Simulation summary

r²SCAN+rVV10 with HSE06 band edges gives 1L GeSe on a TiTe2 electrode (remark: this method failed a lab check: a barrier's change between two contacts, against spectra) a φBn of 1.603 eV and a φBp of 0.268 eV.
r²SCAN with HSE06 band edges gives Mo2N on 3C-SiC (001) (remark: this method failed its lab check) a φBn of 0.69 eV and a φBp of 1.53 eV.
r²SCAN+rVV10 with HSE06 band edges gives C2/m CuAl(11-2) on I-42d CuInS2(101) (remark: this method failed a lab check: a barrier's change between two metals on one substrate) a φBn of 0.06 eV and a φBp of 1.13 eV.
r²SCAN+rVV10 with HSE06 band edges predicts that 1L InSe on a 1T-TaS2 electrode (remark: this method failed a lab check: a barrier's change between two contacts, against spectra) has a φBn of 1.047 eV and a φBp of 1.365 eV.
r²SCAN+rVV10 with HSE06 band edges gives Pd (111) bonded to delafossite-structured CuAlO2 (01−12) a φBn of 2.09 eV.
r²SCAN+rVV10 with HSE06 band edges predicts that 1L GaS on a TiSe2 electrode (remark: this method failed a lab check: a barrier's change between two contacts, against spectra) has a φBn of 1.845 eV and a φBp of 1.43 eV.
r²SCAN+rVV10 with HSE06 band edges gives Rh (111) bonded to HfO2 (111) (baddeleyite type) a φBn of 2.34 eV.
r²SCAN with HSE06 band edges gives VSi2 on Si (111), with Mg segregation (remark: this method failed its lab check) a φBn of 0.84 eV and a φBp of 0.28 eV.
r²SCAN with HSE06 band edges predicts that Mo2N on GaP (110) (remark: this method failed its lab check) has a φBn of 1.15 eV and a φBp of 1.09 eV.
r²SCAN with HSE06 band edges predicts that PtCoO2 on 6H-SiC (0001) (remark: this method failed its lab check) has a φBn of 1.67 eV and a φBp of 1.24 eV.
r²SCAN+rVV10 with HSE06 band edges gives a C (0001) [P6_3/mmc] contact on HfO2 (111) [Fm-3m] (remark: this method failed a lab check: a barrier's change between two metals on one substrate) a φBn of 1.83 eV and a φBp of 3.60 eV. When the interface of C with HfO2 is measured, the conduction band offset is 2.7 eV (in size, 120 C ALD film on H-terminated diamond) and the valence band offset is 2.6 eV (C's edge is the higher, 120 C ALD film on H-terminated diamond).
r²SCAN+rVV10 with HSE06 band edges gives monolayer GeSe on Pd(110) (remark: the sheet didn't stay whole; this method failed a lab check: a barrier's change between two contacts, against spectra) a φBn of 1.355 eV and a φBp of 0.515 eV.
r²SCAN+rVV10 with HSE06 band edges predicts that a Rh (100) [Fm-3m] contact on AlInAs2 (001) [P-4m2] [zincblende (100)] (remark: this method failed a lab check: a barrier's change between two metals on one substrate) has a φBn of 0.57 eV and a φBp of 0.82 eV.
r²SCAN+rVV10 with HSE06 band edges predicts that 1L MoSi2N4 on a Mg (0001) electrode (remark: this method failed a lab check: a barrier's change between two contacts, against spectra) has a φBn of 0.155 eV and a φBp of 2.222 eV.
r²SCAN+rVV10 with HSE06 band edges gives Ta(110) on WO3(001) (monoclinic tungsten trioxide structure) a φBn of 0.03 eV.
r²SCAN+rVV10 with HSE06 band edges gives P63/mmc PtSb(10-11) on Pn-3m SiC2N4(100) (remark: this method failed a lab check: a barrier's change between two metals on one substrate) a φBn of 3.30 eV and a φBp of 2.26 eV.
r²SCAN with HSE06 band edges gives RhSi on Si (001), with H segregation (remark: this method failed its lab check) a φBn of 0.67 eV and a φBp of 0.45 eV.
r²SCAN+rVV10 with HSE06 band edges predicts that a Rh (110) [Fm-3m] contact on BiFeO3 (11-20) [R3c] (remark: this method failed a lab check: a barrier's change between two metals on one substrate) has a φBn of 2.13 eV and a φBp of 1.25 eV.
r²SCAN with HSE06 band edges gives V5Si3 on Si (110), with Hf segregation (remark: this method failed its lab check) a φBn of 0.37 eV and a φBp of 0.75 eV.
r²SCAN with HSE06 band edges predicts that Ta3Sn on CdZnTe2 (001) (remark: this method failed its lab check) has a φBn of 0.81 eV and a φBp of 0.67 eV.
r²SCAN with HSE06 band edges predicts that ZrSi on Si (001), with In segregation (remark: this method failed its lab check) has a φBn of 0.52 eV and a φBp of 0.60 eV.
r²SCAN+rVV10 with HSE06 band edges gives Au (111) bonded to HfO2 (001) (tetragonal zirconia type) a φBn of 2.15 eV. Experimentally, Au on HfO2 has a Schottky barrier for electrons of 3.7 eV (film, internal photoemission).
r²SCAN with HSE06 band edges predicts that TiCu on Si (111) (remark: this method failed its lab check) has a φBn of 0.28 eV and a φBp of 0.84 eV.
r²SCAN with hybrid band edges gives a-Si0.9Ge0.1O2 in contact with InGaAs2 (remark: a learned potential made the glass; this method failed its lab check) a conduction band discontinuity ΔEc (positive if higher in the insulator) of 4.297 eV and a valence band discontinuity ΔEv (positive if higher in the semiconductor) of 4.426 eV.
r²SCAN+rVV10 with HSE06 band edges predicts that an AuSn4 (001) [Ccce] contact on InGaP2 (100) [P-4m2] [zincblende (110)] (remark: this method failed a lab check: a barrier's change between two metals on one substrate) has a φBn of 1.15 eV and a φBp of 0.63 eV.
r²SCAN with hybrid band edges gives a-Zr0.7La0.3O1.85 in contact with 4H-SiC (remark: a learned potential made the glass; this method failed a lab check: barrier for electrons) a conduction band discontinuity ΔEc (positive if higher in the insulator) of 0.182 eV.
r²SCAN+rVV10 with HSE06 band edges gives P63/mmc Ti2AlN(0001) on R-3m B6As(01-12) (remark: this method failed a lab check: a barrier's change between two metals on one substrate) a φBn of 1.11 eV and a φBp of 2.28 eV.
r2SCAN meta-GGA predicts that silicon replacing germanium at the interface between NiGe(010) and Ge(001) (impurity sheet density 1.55×10¹⁴ cm⁻²) (remark: the Fermi level reaches a band edge; an idealized interface; this method failed its lab check) has a Schottky barrier height for electrons, φBn of 0.35 eV and a Schottky barrier height for holes of 0.01 eV.
r²SCAN+rVV10 with HSE06 band edges gives TiN (001) bonded to Zr-terminated orthorhombic perovskite-structured SrZrO3 (010) a φBn of 1.08 eV.
r²SCAN with HSE06 band edges predicts that MnSi on GaN (10-10) (remark: this method failed its lab check) has a φBn of 0.93 eV and a φBp of 2.23 eV.
r²SCAN+rVV10 with HSE06 band edges predicts that a NiSb (10-10) [P6_3/mmc] contact on Ca2SiO4 (010) [Pnma] (remark: this method failed a lab check: a barrier's change between two metals on one substrate) has a φBn of 2.75 eV and a φBp of 3.18 eV.
r²SCAN with HSE06 band edges gives Ta3Au on F-terminated diamond (001) (remark: this method failed its lab check) a φBn of 0.87 eV and a φBp of 4.43 eV.